Calculated properties

tetragonal Ag2AlGaTe4 in I-4 by r²SCAN+rVV10 → net moment 0.00 μB/atom
rhombohedral BiLa3S6 in R-3 by HSE06 → computed least direct gap 3.22 eV
orthorhombic Bi2O5Ti in Cmc21 by r²SCAN → electronic permittivity by r2SCAN 5.20
orthorhombic AuGeNa in Imm2 by Eliashberg theory (on r²SCAN's linear response, with PBEsol's spin-orbit correction) → Sommerfeld coefficient γ in r2SCAN, with any correction for spin-orbit coupling 2.60 mJ/(mol K²), superconducting temperature by anisotropic Eliashberg theory in r2SCAN, with any correction for spin-orbit coupling 0.1 K, electron-phonon coupling λ 0.379, superconducting temperature by isotropic Eliashberg theory in r2SCAN, with any correction for spin-orbit coupling 0.0 K, product of λ and the phonons' mean square energy in r2SCAN, with any correction for spin-orbit coupling 73 meV², logarithmic mean energy of the phonons that couple 9.8 meV
monoclinic gallium sesquiselenide by HSE06 → computed band gap 2.10 eV; vs measured: band gap = 2.04 eV (β, 77 K, indirect, electroabsorption)
monoclinic Fe2O7Ti2 in C2/m by HSE06 → energy of formation -2.48 eV/atom
beta-indium(II) selenide by r²SCAN+rVV10 → lattice thermal conductivity in r2SCAN with dispersion forces at 300 K in the best direction 10.5 W/(m K)
hexagonal Fe3Si2Zr in P6/mmm, (21-31) face by r²SCAN → work function 4.22 eV